Within r2SCAN+rVV10, a P adatom on bare InP(110) is found to have a distance to the nearest P atom (at its lowest site) of 2.17 Å, a height above the clean surface's outermost atom (at its lowest site) of 0.97 Å, a Bader charge (at its lowest site) of -0.37 e and a magnitude of its Hirshfeld spin moment (at its lowest site) of 0.50 μB.